4H-SiC, titanium replacing silicon complexed with a silicon monovacancy, on a hexagonal Si lattice site and a quasi-cubic Si lattice site, respectively, total spin moment 3 μB in the -1 charge state and 2 μB in the -2 charge state; r²SCAN (remark: the same atoms are lower as another defect; the spin is unsure; such energies were too low in their lab check); vertical emission energy if radiative (electron capture at charge -1): 0.59 eV; vertical photoionization energy (electron release from charge -2): 1.13 eV; vertical emission energy if radiative (hole capture at charge -2): 1.47 eV; vertical photoionization energy (hole release from charge -1): 2.02 eV